HfSi2 (space group Cmcm, No. 63), C49 (axes c < a < b), relaxed uniaxial tension in the [001] direction; PBEsol (remark: not checked against measurements; in r2SCAN an instability sets in before the peak); engineering tensile strain at peak stress: 21.2 %